Simulation summary

compound; space group; system; theory; result
Lu5Mo2O12; C2/m, monoclinic; temperature: 300; Boltzmann equation in PET-MAD, on a structure that the potential relaxed and DFT didn't; "coherence fraction κ_C/κ_L at 300 K (MLIP, BTE) 7.94 %; 4ph share of the total scattering rate of heat-carrying phonons at 300 K (phonon BTE with an ML potential) 4.3 %; MLIP-BTE mean free path Λ_50 at 50% thermal conductivity accumulation at 300 K 37.9 nm; MLIP lattice thermal conductivity in the a direction at 300 K from the phonon BTE 4.78 W/(m·K); MLIP-BTE κ_l ∥ b at 300 K 5.16 W/(m·K); κ_L,c(300 K) from MLIP + phonon BTE 3.41 W/(m·K)"
GaGe2Si4As; R3m, rhombohedral; -; hybrid DFT (HSE06); calculated direct band gap 1.44 eV
SnGe2Te3; P3m1, trigonal; temperature: 900, bands: hse06, carriers: electrons, doping: 19; phonons at Γ and the response to a field (r2SCAN+rVV10); "static dielectric constant used in AMSET 121.2; effective polar phonon energy 18 meV"
SrNiIn4; Cmcm; -; r2SCAN, from the Fermi surface; mean plasma frequency 4.90 eV